Calculated properties

r2SCAN+U gives ErCoO3 in Pnma a shear modulus of 115 GPa, a Young's modulus of 296 GPa, a Poisson ratio of 0.28, a density of 9.08 g/cm³, a hydrostatic bulk modulus of 229 GPa and a universal anisotropy index of 0.30.
r2SCAN meta-GGA gives cubic Mg17Ga12 in I-43m a shear modulus of 20.8 GPa, a Young's modulus of 55.0 GPa, a Poisson ratio of 0.32, a density of 3.72 g/cm³, a hydrostatic bulk modulus of 51.3 GPa and a universal anisotropy index of 0.32.
r2SCAN meta-GGA gives tetragonal BaSrHfO4 in I4mm a shear modulus of 60.5 GPa, a Young's modulus of 156 GPa, a Poisson ratio of 0.29, a density of 6.94 g/cm³, a hydrostatic bulk modulus of 125 GPa and a universal anisotropy index of 0.75.
r2SCAN meta-GGA predicts that monoclinic Mg2RhSi2 in C2/m has a shear modulus of 47.4 GPa, a Young's modulus of 123 GPa, a Poisson ratio of 0.30, a density of 4.14 g/cm³, a hydrostatic bulk modulus of 102 GPa and a universal anisotropy index of 0.38.